Simulation summary

formula	symmetry	theory	result
Sn3As2S6	P-3	HSE06 + SOC	intrinsic charge-carrier density (n_i, 600 K) 3.8e+16 cm^-3; intrinsic charge-carrier density (n_i, 900 K) 8.5e+17 cm^-3
RbLaF4	Pnma	DFT (r2SCAN)	average energy of the polar longitudinal-optic modes 45 meV